Relaxed structures from a DFT study of the reaction C2H5* → H* + C2H4(g) (β-hydride elimination; the group's β H atom goes to the In atom that bore the alkyl) at two neighbouring top atoms (In-C2H5 and In-H) on otherwise H-covered InN(0001)

They can include metastable forms and reference structures, such as a clean host or a free molecule. Learned potentials proposed many of the starting structures, and made any amorphous part.

A slab (B3C2F9H22In48N48), relaxed in r2SCAN+rVV10 with the first 45 atoms held:
132
Lattice="12.2549 0 0 -6.1275 10.6131 0 0 0 27.5" pbc="T T F"
F 3.507 1.156 6
F 9.5 2.459 6
F -0.753 3.46 6
F -2.62 4.693 6
F 3.373 5.997 6
F 5.375 6.998 6
F 3.507 8.231 6
F -2.754 9.535 6
F -0.753 10.536 6
B 4.085 0 6.457
B -2.042 3.538 6.457
B 4.085 7.075 6.457
H 10.213 0 6.987
H 1.021 1.769 6.987
H 7.149 1.769 6.987
H 4.085 3.538 6.987
H 1.021 5.307 6.987
H 7.149 5.307 6.987
H -2.043 7.075 6.987
H -5.106 8.844 6.987
H 1.021 8.844 6.987
N 4.085 0 7.997
N 10.213 0 7.997
N 1.021 1.769 7.997
N 7.149 1.769 7.997
N -2.042 3.538 7.997
N 4.085 3.538 7.997
N 1.021 5.307 7.997
N 7.149 5.307 7.997
N -2.043 7.075 7.997
N 4.085 7.075 7.997
N -5.106 8.844 7.997
N 1.021 8.844 7.997
In 2.042 0 8.685
In 8.17 0 8.685
In -1.021 1.769 8.685
In 5.106 1.769 8.685
In 2.042 3.538 8.685
In 8.17 3.538 8.685
In -1.021 5.307 8.685
In 5.106 5.307 8.685
In -4.085 7.075 8.685
In 2.042 7.075 8.685
In -1.021 8.844 8.685
In 5.106 8.844 8.685
N 2.037 -0.001 10.844
N -1.02 1.766 10.847
N 5.108 1.772 10.845
N 2.042 3.538 10.826
N 8.166 3.542 10.846
N -1.019 5.313 10.847
N 5.107 5.304 10.846
N -4.085 7.076 10.828
N 2.041 7.076 10.848
N -1.02 8.839 10.844
N 5.11 8.844 10.848
N 2.042 10.61 10.825
In 1.024 1.77 11.547
In 7.152 1.767 11.541
In 4.083 3.538 11.547
In 1.023 5.305 11.547
In 1.02 8.846 11.549
In 4.083 10.61 11.544
In -2.042 3.54 11.552
In 7.147 5.312 11.551
In -2.045 7.077 11.552
In 4.086 7.074 11.562
In -5.104 8.843 11.552
In -2.044 10.611 11.55
N 1.028 1.777 13.693
N 7.162 1.759 13.684
N -2.04 3.543 13.735
N 4.074 3.534 13.692
N 1.029 5.298 13.693
N 7.146 5.322 13.699
N -2.055 7.079 13.701
N 4.087 7.071 13.749
N -5.096 8.838 13.7
N 1.019 8.855 13.696
N -2.046 10.61 13.727
N 4.074 10.607 13.688
In 2.017 0.004 14.404
In 11.247 1.739 14.38
In 5.127 1.787 14.38
In 8.137 3.542 14.382
In -1.001 5.34 14.394
In 5.117 5.268 14.412
In 2.007 7.079 14.394
In -1.012 8.824 14.409
In 5.127 8.872 14.397
In 2.044 10.611 14.447
In 2.043 3.537 14.453
In -4.087 7.076 14.461
N 11.238 1.732 16.545
N 5.151 1.787 16.53
N 8.137 3.553 16.549
N 2.009 0.012 16.574
N 2.042 3.539 16.573
N -0.997 5.344 16.567
N 5.109 5.259 16.594
N 2.001 7.083 16.563
N 8.166 7.077 16.585
N -1.012 8.818 16.58
N 5.13 8.873 16.568
N 2.049 10.608 16.568
In 4.089 0.018 16.949
In -2.04 3.541 16.882
In 4.081 7.075 16.895
In 1.014 1.798 17.387
In 7.173 1.756 17.372
In 4.069 3.5 17.421
In 1.04 5.288 17.399
In 7.159 5.325 17.406
In -2.065 7.076 17.411
In -5.09 8.834 17.409
In 1.028 8.87 17.404
In 4.062 10.612 17.401
H 0.893 1.803 19.116
H 7.209 1.83 19.104
H 1.057 5.332 19.132
H 7.116 5.271 19.139
H -2.025 7.05 19.142
H 1.016 8.844 19.136
H -5.097 8.887 19.14
H 4.112 10.611 19.131
H 3.178 0.993 19.353
H 4.977 1.02 19.416
C 4.05 2.994 19.557
C 4.058 1.487 19.793
H 3.155 3.446 19.99
H 4.921 3.458 20.024
H 4.018 1.233 20.857

A slab (B3F9H18In48N48), relaxed in r2SCAN+rVV10 with the first 45 atoms held:
126
Lattice="12.2549 0 0 -6.1275 10.6131 0 0 0 27.5" pbc="T T F"
F 3.507 1.156 6
F 9.5 2.459 6
F -0.753 3.46 6
F -2.62 4.693 6
F 3.373 5.997 6
F 5.375 6.998 6
F 3.507 8.231 6
F -2.754 9.535 6
F -0.753 10.536 6
B 4.085 0 6.457
B -2.042 3.538 6.457
B 4.085 7.075 6.457
H 10.213 0 6.987
H 1.021 1.769 6.987
H 7.149 1.769 6.987
H 4.085 3.538 6.987
H 1.021 5.307 6.987
H 7.149 5.307 6.987
H -2.043 7.075 6.987
H -5.106 8.844 6.987
H 1.021 8.844 6.987
N 4.085 0 7.997
N 10.213 0 7.997
N 1.021 1.769 7.997
N 7.149 1.769 7.997
N -2.042 3.538 7.997
N 4.085 3.538 7.997
N 1.021 5.307 7.997
N 7.149 5.307 7.997
N -2.043 7.075 7.997
N 4.085 7.075 7.997
N -5.106 8.844 7.997
N 1.021 8.844 7.997
In 2.042 0 8.685
In 8.17 0 8.685
In -1.021 1.769 8.685
In 5.106 1.769 8.685
In 2.042 3.538 8.685
In 8.17 3.538 8.685
In -1.021 5.307 8.685
In 5.106 5.307 8.685
In -4.085 7.075 8.685
In 2.042 7.075 8.685
In -1.021 8.844 8.685
In 5.106 8.844 8.685
N 2.039 0 10.847
N 8.17 0 10.826
N -1.019 1.766 10.846
N 5.107 1.772 10.846
N 2.042 3.538 10.826
N 8.167 3.537 10.846
N -1.02 5.309 10.846
N 5.108 5.304 10.846
N -4.085 7.075 10.826
N 2.039 7.075 10.846
N -1.019 8.842 10.846
N 5.108 8.847 10.846
In 10.21 0 11.547
In 1.023 1.771 11.547
In 7.15 1.766 11.547
In 4.082 3.538 11.547
In 1.022 5.304 11.547
In 7.15 5.309 11.547
In -2.045 7.076 11.547
In -5.105 8.842 11.547
In 1.023 8.846 11.547
In 4.085 0 11.556
In -2.042 3.538 11.556
In 4.085 7.075 11.555
N 4.085 0 13.74
N 10.201 0 13.693
N 1.027 1.779 13.693
N 7.155 1.758 13.693
N -2.042 3.538 13.74
N 4.073 3.538 13.693
N 1.027 5.296 13.693
N 7.155 5.317 13.694
N -2.054 7.076 13.693
N 4.085 7.076 13.739
N -5.1 8.834 13.693
N 1.027 8.855 13.693
In 2.009 0 14.394
In -1.004 1.739 14.394
In 5.123 1.798 14.393
In 8.136 3.537 14.394
In -1.004 5.336 14.394
In 5.123 5.278 14.394
In 2.01 7.075 14.394
In -1.004 8.815 14.394
In 5.123 8.873 14.394
In 8.17 0 14.455
In 2.042 3.538 14.454
In -4.085 7.075 14.455
N 2.004 -0.001 16.563
N 8.17 0 16.576
N -1.002 1.735 16.563
N 5.125 1.802 16.563
N 2.042 3.537 16.576
N 8.131 3.538 16.563
N -1.002 5.34 16.563
N 5.125 5.273 16.563
N -4.085 7.075 16.576
N 2.004 7.075 16.563
N -1.002 8.811 16.563
N 5.125 8.877 16.563
In 4.085 0 16.892
In -2.043 3.538 16.892
In 4.085 7.075 16.895
In 10.189 0 17.405
In 7.16 1.75 17.405
In 1.033 1.788 17.405
In 4.062 3.537 17.405
In 1.033 5.287 17.405
In 7.16 5.327 17.405
In -2.065 7.075 17.405
In -5.095 8.824 17.405
In 1.033 8.864 17.405
H 10.236 0.003 19.134
H 1.011 1.748 19.134
H 7.139 1.791 19.134
H 4.107 3.535 19.134
H 1.01 5.326 19.134
H 7.136 5.288 19.134
H -2.018 7.075 19.134
H 1.01 8.826 19.134
H 7.137 8.863 19.134
